Calculated properties

MgTe (#136) by DFT (PBEsol) -> calculated band gap 2.36 eV [experiment: MgTe (phase not stated): band gap = 3.5 eV (approximate value)]